Calculations on Ag2HgGeS3Te (space group Cm) with optPBE-vdW yield a bulk modulus of 37 GPa.
With DFT-PBEsol, we obtain for SrCrGe (space group P4/nmm) (remark: not the ground state) a bulk modulus of 44 GPa.